- zirconium disilicide (ZrSi₂) (space group #63), solute Pd atoms, rich limits from the elemental reference phases or the onset of spontaneous vacancy formation, neglecting secondary compound phases: PBEsol on r2SCAN geometries (remark: the same calculation in r2SCAN missed its lab check) equilibrium activation energy of diffusion by Zr vacancies, from its most stable site (Zr-rich) 11.56 eV, equilibrium activation energy of diffusion by Si vacancies, from its most stable site (Zr-rich) 1.75 eV, equilibrium activation energy of diffusion by Zr vacancies, from its most stable site (Si-rich) 5.87 eV, equilibrium activation energy of diffusion by Si vacancies, from its most stable site (Si-rich) 2.89 eV
- zirconium carbide (ZrC) (space group #225), solute Mo atoms, rich limits from the elemental reference phases or the onset of spontaneous vacancy formation, neglecting secondary compound phases: r2SCAN (remark: this method missed its lab check; this route is in doubt) equilibrium activation energy of diffusion by Zr vacancies, from its most stable site (Zr-rich) 12.09 eV, equilibrium activation energy of diffusion by Zr vacancies, from its most stable site (C-rich) 10.95 eV
- ZrB2 (space group P6/mmm), dissolved Y, rich limits set by the pure elements or spontaneous vacancies, ignoring other compounds: RPBE on r2SCAN geometries (remark: the same calculation in r2SCAN missed its lab check; may not be converged with the cell's size; this route is in doubt) equilibrium activation energy of diffusion by Zr vacancies, from its most stable site (Zr-rich) 10.95 eV, equilibrium activation energy of diffusion by Zr vacancies, from its most stable site (B-rich) 7.97 eV
- zirconium nitride (ZrN) (space group #225), solute Rh atoms, rich limits from the elemental reference phases or the onset of spontaneous vacancy formation, neglecting secondary compound phases: r2SCAN (remark: this method missed its lab check) equilibrium activation energy of diffusion by Zr vacancies, from its most stable site (Zr-rich) 6.33 eV, equilibrium activation energy of diffusion by N vacancies, from its most stable site (Zr-rich) 3.30 eV, equilibrium activation energy of diffusion by Zr vacancies, from its most stable site (N-rich) 2.61 eV, equilibrium activation energy of diffusion by N vacancies, from its most stable site (N-rich) 8.44 eV